Calculated properties

compound	case	functional	remark	projectile kinetic energy E_k at time 1 fs [eV]	projectile kinetic energy E_k at time 6 fs [eV]	projectile kinetic energy E_k at time 11 fs [eV]	projectile kinetic energy E_k at time 16.4 fs [eV]	projectile kinetic energy E_k at time 18.8 fs [eV]	projectile kinetic energy E_k at time 23.3 fs [eV]
initially clean buckled-dimer Si(100)-p(2×2) with 13.5 F atoms added per nm²	one impact of a neutral 35 eV Ar atom, incidence: normal, impact parameters: 0.72 Å (F, 1.0 Å above origin) and 1.81 Å (Si, 0.2 Å below origin), slab temperature: 0 K, depth origin: topmost host atom, positive downward	r²SCAN molecular dynamics	one trajectory, not a mean	35.01	34.89	33.40	24.53	18.63	12.89